crystal; system; theory; remark; result
a 5-layer stack of MoS2 in AbA CaC AcA CaC AcA stacking; sites lettered from the bottom, anions in capitals; rev-vdW-DF2 with spin-orbit coupling; not checked against measurements; "site-averaged electrostatic potential difference φ_2 − φ_1 (layers indexed bottom to top) 69.8 mV; site-averaged electrostatic potential difference φ_3 − φ_2 (layers indexed bottom to top) -0.2 mV; site-averaged electrostatic potential difference φ_4 − φ_3 (layers indexed bottom to top) -0.1 mV; site-averaged electrostatic potential difference φ_5 − φ_4 (layers indexed bottom to top) -8.7 mV"
4-layer stack of BN in Ab Ca Ac Cb stacking; site order: bottom to top, uppercase = anion; optB86b-vdW; not checked against measurements; "site-averaged electrostatic potential difference φ_2 − φ_1 (layers indexed bottom to top) -114.7 mV; site-averaged electrostatic potential difference φ_3 − φ_2 (layers indexed bottom to top) 0.0 mV; site-averaged electrostatic potential difference φ_4 − φ_3 (layers indexed bottom to top) 114.7 mV"
5-layer stack of WS2 in AbA BcB AbA BcB CaC stacking; site order: bottom to top, uppercase = anion; r2SCAN+rVV10; not checked against measurements; "site-averaged electrostatic potential difference φ_2 − φ_1 (layers indexed bottom to top) -46.0 mV; 2D electron density gained by layer 2 from layer 1 beneath it 1.66 ×10¹² cm⁻²; site-averaged electrostatic potential difference φ_3 − φ_2 (layers indexed bottom to top) 54.7 mV; 2D electron density gained by layer 3 from layer 2 beneath it -1.73 ×10¹² cm⁻²; site-averaged electrostatic potential difference φ_4 − φ_3 (layers indexed bottom to top) -55.2 mV; 2D electron density gained by layer 4 from layer 3 beneath it 1.72 ×10¹² cm⁻²"
a 3-layer stack of WSe2 in AbA BcB CaC stacking; sites lettered from the bottom, anions in capitals; rev-vdW-DF2 with spin-orbit coupling; not checked against measurements; "site-averaged electrostatic potential difference φ_2 − φ_1 (layers indexed bottom to top) -42.4 mV; site-averaged electrostatic potential difference φ_3 − φ_2 (layers indexed bottom to top) -61.3 mV"